Computed values

At the LDA level, a two-dimensional structure of AlBN$_{2}$ shows a calculated min. direct gap of 4.087 eV.

At the rVV10 level, I$_{2}$In$_{2}$P$_{2}$Zn (R3m) (lattice fixed to that of ZnIn$_{2}$P$_{2}$Br$_{2}$) shows a mean nearest-neighbor separation of 2.638 angstrom and a d$_{avg}$ (I site to first-shell neighbours) of 3.070 angstrom.

According to LDA, As$_{2}$MgO$_{8}$Si (Amm2) (uniaxially strained by +1% along [010]) has a calculated electronic band gap of 2.16 eV.

According to r²SCAN, Al$_{2}$Ga$_{2}$GeO$_{8}$ (C2/m) (lattice fixed to that of Ga$_{2}$Al$_{2}$SiO$_{8}$) has a minimum optical phonon frequency ω$_{min}$ at the Γ point (imaginary modes negative) of 157.2 cm-1, an average ε$_{∞}$ of 3.245 and a directionally averaged long-wavelength refractive index of 1.802.